Simulation summary

Calculations on gaseous SeCl(NiPr2)⁺ (doublet, cation of: chloro(diisopropylamido)selenium) with ωB97X-D3(BJ) (remark: the ion is at best metastable) yield a ZPVE of 5.394 eV.
Calculations on a Zn atom (bonded to 4 O; 2.06 Å from the defect) at an O vacancy holding two H (charge +2; as one H on metal and a hydroxyl; the missing O was bonded to 1 Ga and 3 Zn; nearest metals Ga at 1.6 Å, Zn at 2.1 Å, Zn at 2.1 Å, Zn at 2.6 Å and In at 3.4 Å) in amorphous In-Ga-Zn oxide (In:Ga:Zn = 1:3:6) with HSE06 on r²SCAN geometries (remark: such values missed their lab check; a learned potential made the glass) yield a zinc-67 quadrupolar coupling C_Q of -20.5 MHz.
Calculations on CH<sub>3</sub>CH(CH<sub>3</sub>)OH(ads) → CH<sub>3</sub>CH(CH<sub>3</sub>)O(ads) + H(ads) on Ir(111) at a CO precoverage of 7.8 nm⁻² (slab cell with a surface area of 1.03 nm²) with rev-vdW-DF2 (remark: the layer rearranges into a higher form than its reference, and a lower one may exist) yield a r(O···H) of the scissile bond in the transition structure of 1.54 angstrom, a magnitude of the TS imaginary frequency with the slab atoms held fixed of 629 cm-1, a Q<sub>ads</sub>^TS (Bader, net) of -0.16 e and a ZPE(TS) − ZPE(reactant state) of -0.19 eV.
With hybrid DFT (HSE06), we obtain for an O vacancy with added H and OH near the interface of HfO2/SiO2 on Si(001) (0.1 Å into amorphous SiO<sub>2</sub> from interface 1, the upper Si(001) face against SiO<sub>2</sub>) (remark: one site in one model; a lower structure may be missing; not checked against measurements) a binding energy (positive if bound) relative to a free H atom and a free OH radical (charge 0 before and after) of 5.93 eV, a binding energy (positive if bound) relative to a free H atom and a free OH radical (Fermi level at the VBM of Si) of 5.93 eV, a binding energy (positive if bound) relative to a free H atom and a free OH radical (Fermi level at mid-gap of Si) of 5.93 eV and a binding energy (positive if bound) relative to a free H atom and a free OH radical (Fermi level at the CBM of Si) of 5.93 eV.
With r²SCAN ΔSCF, we obtain for a B–vacancy defect pair (B<sub>Si</sub>–V<sub>O</sub>) in HfSiO<sub>4</sub> (I4<sub>1</sub>/amd) (charge +1, atom: Hf with 7 O at 1.99 to 2.26 Å, 2.3 Å from the defect) (remark: such values missed their lab check, which had only other elements; the frozen core may make Hf's shifts 10 to 20% too large) a ΔE<sub>B</sub>(Hf 4f) relative to the perfect crystal of 0.60 eV, an initial-state Hf 4f binding-energy shift with respect to the pristine crystal of 0.60 eV and a core-hole screening component of the hafnium 4f XPS chemical shift vs. the defect-free crystal of 0.00 eV.
With DD-PBE0 on HSE06 geometries, we obtain for a Fe–Ge defect pair (Fe<sub>Ga</sub>–Ge<sub>Ga</sub>) in wurtzite GaN (charge 0, spin 2, about C1 symmetry, nucleus: Ga with 4 N at 1.92 to 1.96 Å, 3.15 Å from the atom with the most spin, the higher in isotropic coupling's size of 2 such) a ⁶⁹Ga nuclear quadrupole coupling eQV_zz/h of -8.16 MHz and a Voronoi spin population of the atom of 0.007 electrons.
With hybrid DFT (HSE06), we obtain for Dy-site K in C-type Dy<sub>2</sub>O<sub>3</sub> (lattice site of multiplicity 8 and Wyckoff letter a, bonded to 6 O, bond lengths averaging 2.28 Å) (remark: a charge may not be stable; the host's gap may be too narrow; 4f levels left out) a charge-state transition level (0/-) referenced to the VBM of 0.85 eV, a charge-state transition level (0/-) under the CBM of 4.61 eV, a charge-state transition level (-/2-) referenced to the VBM of 1.06 eV and a charge-state transition level (-/2-) under the CBM of 4.40 eV.
With r²SCAN on HSE06 geometries, we obtain for an In–vacancy defect pair (In<sub>Ga</sub>–V<sub>O</sub>) in β-Ga<sub>2</sub>O<sub>3</sub> (charge +1, spin 1/2, on the Ga site with 4 O at a mean 1.84 Å and the O site with 3 Ga at a mean 1.91 Å, about Cs symmetry, nucleus: In with 3 O at 2.05 to 2.07 Å, part of the defect and with the most spin) (remark: this charge is never the stable one; the isotropic part lacks core polarization) a ¹¹⁵In isotropic hyperfine constant of 4484 MHz and an anisotropic ¹¹⁵In hyperfine interaction constant b (A∥ = a + 2b) of 113 MHz.
Calculations on Na migration by the vacancy mechanism in Ni2Si (Pnma) (on Ni's site, paired with a vacancy of Ni, axes b < a < c) with optB86b-vdW on r²SCAN geometries (remark: not checked against measurements) yield a binding energy of the solute–vacancy pair (positive values mean binding) of 0.29 eV.
Calculations on an O atom (neighbours Ga at 1.92 Å (which has 3 O), Zn at 1.93 Å (3 O), Zn at 1.94 Å (4 O), Zn at 2.08 Å (4 O); 2.83 Å from the defect) at an O vacancy (charge 0; the missing O was bonded to 2 Ga and 1 Zn; nearest metals Ga at 1.5 Å, Ga at 1.6 Å, Zn at 1.9 Å, Zn at 3.1 Å and Ga at 3.7 Å) in InGaZnO<sub>4</sub> in a low-density amorphous state at 5.24 g/cm³ (spectral broadening 1 eV, measured ZnO peak used as the energy calibration standard) with r²SCAN with half a core hole (remark: not checked against measurements; a learned potential made the glass) yield a σ<sub>peak</sub> (O K-edge absorption, 1st of 4 peaks) of 1.06 Mb, a maximum cross-section σ<sub>max</sub> of O K-edge absorption peak 2 of 4 of 1.04 Mb, an O K-edge absorption cross section at the 3rd of 4 peaks of 0.81 Mb and an O K-edge absorption cross section at the 4th of 4 peaks of 0.52 Mb.
Calculations on the initial complex formed between Ni(OH)Cl and H<sub>2</sub>O in the gas phase before protolytic cleavage to Ni(OH)<sub>2</sub> and HCl (triplet state) with ωB97X-D3(BJ) yield a r(H–Cl) for the bond made in the reaction of 3.53 angstrom and a H-Cl Mayer bond order (bond formed by the reaction) of 0.00.
Calculations on a vacant Si site near the boundary between Al<sub>2</sub>O<sub>3</sub> and a Si(001) substrate (3.0 Å into the Si from interface 2, the lower (001) face of Si against Al2O3, at a site bonded to 4 Si, Fermi level at the VBM of Si, against Si) with HISS (remark: one site in one model; includes a wider rearrangement of the stack; not converged with the cell's size; an unsure charge correction; not checked against measurements) yield a formation energy of the -4 charge state of 9.90 eV.
Calculations on Sb-site Au in orthorhombic Sb<sub>2</sub>Se<sub>3</sub> (Wyckoff position 4c, coordinated by 6 Se at an average distance of 2.95 Å) with r²SCAN+rVV10 with HSE06 band edges (remark: a further charge may be stable) yield a lowest stable charge state of -2 e.
Calculations on the reaction SiHCl(g) + H* → SiH2Cl* (insertion in a surface bond) at a surface Si atom on H-covered 3C-SiC(001)-2×1 (1.52 nm² cell) with ωB97M-V//r²SCAN+rVV10 (remark: not checked against measurements) yield an energy of adsorption before reaction, with negative values for bound states of -0.60 eV and an overall reaction energy, from the separated reactants to the product of -1.97 eV.
With harmonic transition-state theory on optB88-vdW//rev-vdW-DF2, we obtain for CH<sub>3</sub>CH(CH<sub>3</sub>)OH* → CH<sub>3</sub>C(CH<sub>3</sub>)OH* + H* on Rh(111) with 1.3 hfac ligands per nm² preadsorbed (1.57 nm² cell, hfac: hexafluoroacetylacetonate) (remark: the same calculation in rev-vdW-DF2 missed its lab check on clean surfaces' barriers; any barrier to entering the layer is left out; may be too fast, as any rise to the separated fragments isn't counted) a log10 of the unblocked reaction probability per gas-surface encounter at 300 °C (no blocking by the layer) of -0.3.
Calculations on the reaction Si-O + HBr → Si-Br + H-O of one molecule with one Si-O bond in Si<sub>40</sub>O<sub>40</sub>N<sub>18</sub>C<sub>10</sub>H<sub>14</sub> model of amorphous SiOCN with 11 at.% hydrogen (at one 1.61 Å bond picked as typical, with the attacked Si bonded to 2 O, 1 N and 1 C, and the leaving O to 2 Si at an angle of 152° to the bond, at the transition state) with r²SCAN+rVV10 (remark: the glass is a bond-switching model; the attacked bond doesn't fully break) yield a net Bader charge of the silicon atom under attack of 2.99 e, a q<sub>Bader</sub>(leaving O) of -1.52 e, a q<sub>Bader</sub>(Br of the molecule) of -0.69 e and a transferred-H Bader charge of 0.67 e.
With rev-vdW-DF2, we obtain for the band of the Ge-H stretch of GeH bonded to three Ge (one mode per cell) at the reacting site after the step S-H* + MoO2Cl2 → S-MoO2Cl* + HCl on fully passivated Ge(100)-2×1 with one SH on each dimer atom along one side of the row and one H on each along the other (1.3 nm² per periodic cell) (remark: not checked against measurements; the product may have lower forms) an integrated IR absorption intensity per cell, polarised along the surface normal of 7.8 km/mol.
Calculations on Al-site Ni in corundum (Al<sub>2</sub>O<sub>3</sub>) (charge -1, spin 1, about C3 symmetry, nucleus: Ni with 6 O at 1.98 to 2.07 Å, part of the defect and with the most spin) with PBEsol on HSE06 geometries yield a Voronoi spin population of the atom of 1.553 electrons.
With PBEsol ΔSCF on r²SCAN+rVV10 geometries, we obtain for an F atom (in F3S; bonded to S, and to Hf of the surface; F-S 1.86 Å, F-surface Hf 2.26 Å) of reacted SF4 (split into F3S (on Hf and O) and F (on Hf)) on clean (-111)-oriented monoclinic HfO<sub>2</sub> surface (coverage 0.76 × 10¹⁴ cm⁻²) (remark: not checked against measurements; other products may be lower) a F 1s core-electron binding-energy shift relative to molecular SF<sub>4</sub> in the gas phase, F bound to S, mean over 4 atoms of -3.23 eV.
With rev-vdW-DF2//r²SCAN+rVV10, we obtain for the reaction Si-H* + FeCp2 → Si-Fe(C5H5)* + CpH (ligand exchange on a hydrogen-ended surface) on Si(100)-(2×1), with one H on each dimer atom (1.18 nm² cell) (remark: not checked against measurements) an energy of adsorption before reaction, with negative values for bound states of -0.50 eV and a reaction energy to the adsorbed product state, referenced to the separated reactants, before desorption of 1.34 eV.
With transition-state theory on r²SCAN+rVV10, we obtain for the reaction Si-Si + CH3OH → Si-OCH3 + H-Si of one molecule with one Si-Si bond in hydrogenated a-Si containing 10 atomic percent hydrogen (represented by H<sub>12</sub>Si<sub>108</sub>) (one typical site, d(Si–Si) = 2.36 Å, attacked Si bound to 4 Si, leaving Si to 4 Si, ∠(attacked–leaving–neighbor) = 88°, 102°, 111°) (remark: not checked against measurements; a learned potential made the glass; may be several orders of magnitude too high; the highest of 3 saddles; no tunnelling or back reaction) an intrinsic rate constant at 25 °C with the molecule in place at the bond (log10 of the value in s⁻¹) of -36.5.
With DFT (r2SCAN), we obtain for Ir interstitial in a-GeS<sub>2</sub> (net charge 0, mean of per-cell minimum-energy sites) (remark: this method missed its lab check; a learned potential made the glass; the guest binds to a flaw of the glass in some cells) a nearest-neighbor distance of Ir of 2.31 angstrom.
Calculations on an O atom (bonded to 2 Ga and 1 Zn; to 1 In, 2 Ga and 1 Zn without the defect; 1.63 Å from the defect) at an O vacancy (charge +2; the missing O was bonded to 2 Ga and 1 Zn; nearest metals Ga at 1.8 Å, Zn at 1.9 Å, Ga at 2.7 Å, Ga at 2.7 Å and Ga at 3.4 Å) in amorphous In-Ga-Zn oxide (In:Ga:Zn = 2:1:1) with DFT (r2SCAN) (remark: such values missed their lab check; a learned potential made the glass) yield a ¹⁷O quadrupolar coupling constant C_Q of 4.89 MHz and a quadrupole asymmetry parameter η of 0.80.
Calculations on a single Sn adatom on the W(211) surface with transition-state theory on PBEsol (remark: the same calculation in r2SCAN+rVV10 missed its lab check on barriers) yield a per-path rate constant for hopping in the direction with the second-lowest barrier at 25 °C of 6.6e-15 s⁻¹, a per-path rate constant for hopping in the direction with the second-lowest barrier at 100 °C of 1.5e-09 s⁻¹, a per-path rate constant for hopping in the direction with the second-lowest barrier at 250 °C of 0.0018 s⁻¹ and a per-path rate constant for hopping in the direction with the second-lowest barrier at 400 °C of 4.3 s⁻¹.
Calculations on a S–O defect pair (S<sub>O</sub>–O<sub>i</sub>) in α-quartz SiO<sub>2</sub> (P3<sub>2</sub>21) (charge -1, spin 1/2, about C1 symmetry, nucleus: Si with 4 O at 1.59 to 1.64 Å, 2.89 Å from the atom with the most spin) with r²SCAN on HSE06 geometries (remark: this charge is never the stable one) yield a Voronoi spin population of the atom of -0.004 electrons.
With r²SCAN-D4//ωB97X-D3(BJ), we obtain for the gas-phase dissociative ionization e⁻ + Co(CO)(NO)(PMe3) → Co(CO)(NO)⁺ + PMe3 + 2 e⁻ (remark: not checked against measurements) a thermochemical onset at 0 K of 9.75 eV.
Calculations on a self-supporting film (orientation (010), thickness 3.09 nm) of TiSi<sub>2</sub> (Fddd) (thickness of 45 atomic layers, both outermost layers Si, each 0.72 Å from the subsurface Ti layer as cut, lattice parameters ordered a < b < c) with DFT (r2SCAN) yield a geometry-optimised interlayer separation (layers 1 and 2 from the top) of 0.597 angstrom, a geometry-optimised interlayer separation (layers 2 and 3 from the top) of 0.672 angstrom and a geometry-optimised interlayer separation (layers 3 and 4 from the top) of 0.480 angstrom.
With DFT (r2SCAN), we obtain for anatase TiO<sub>2</sub> (I41/amd) with Ge at 6.25% of the Ti positions and a dopant density of 1.8 × 10²¹ /cm³ (periodic neutral impurities, r2SCAN lattice of the undoped host, spin-orbit coupling neglected) (remark: not checked against measurements) an impurity scattering potential for electrons (rms matrix element times cell volume) at q = 0.66 Å⁻¹ and 0.12 eV from the conduction band edge of 39 eV Å³.
With HSE06 on r²SCAN geometries, we obtain for an O atom (bonded to 1 In and 2 Ga; 3.46 Å from the defect) at an O vacancy (charge +2; the missing O was bonded to 2 In and 1 Zn; nearest metals In at 2.3 Å, In at 2.5 Å, Zn at 2.8 Å, Ga at 2.9 Å and Ga at 3.0 Å) in amorphous mixed oxide of indium, gallium and zinc in the atomic proportions 2:1:3 (remark: such values missed their lab check; a learned potential made the glass) a ¹⁷O quadrupolar coupling constant C_Q of 4.97 MHz.
Calculations on a Ga atom (neighbours O at 1.90, 1.95, 1.98 and 2.03 Å; H at 1.69 Å; nearest metal Zn at 2.82 Å; 1.69 Å from the defect) at an O vacancy with one H 3.9 Å away (charge -1; as H on metal; the missing O was bonded to 1 Ga and 3 Zn; the metals nearest to the vacant site are Ga at 1.6 Å, Zn at 1.6 Å, Ga at 2.0 Å, Ga at 3.2 Å and Ga at 3.3 Å) in amorphous In-Ga-Zn oxide (In:Ga:Zn = 1:3:2) with LAK on r²SCAN geometries (remark: such values missed their lab check; a learned potential made the glass; it may ionize in a larger cell; metals trap two of the electrons, and in HSE06 such forms are almost never as stable as charge +1) yield a ⁷¹Ga NMR quadrupolar coupling parameter C_Q of -20.3 MHz and a quadrupole asymmetry parameter η of 0.77.
Calculations on amorphous Ni<sub>55</sub>W<sub>45</sub> with one W atom replaced by V (average over sites) with DFT (r2SCAN) (remark: a learned potential made the glass) yield a Q<sub>B</sub>(V) of 0.94 e, a volume enclosed by the zero-flux surfaces around V of 10.3 Å³, a m_V of 0 μ_B and a nearest-neighbor distance of V of 2.46 angstrom.
Calculations on an O atom (bonded to 1 In and 2 Ga at 1.83 to 2.20 Å) in amorphous In-Ga oxide (In:Ga = 1:2) (defect-free, quenched sample 4) with DFT (r2SCAN) (remark: such values missed their lab check; a learned potential made the glass) yield a ¹⁷O quadrupolar coupling constant C_Q of 4.33 MHz and a quadrupole asymmetry parameter η of 0.79.